Calculated properties

Crystal  Symmetry  System  Functional  Ionization potential (IP) [eV]
In₃AlGa₂P₃As₃  Cm  (010)-oriented surface, film thickness 6.1 Å  PBEsol  5.26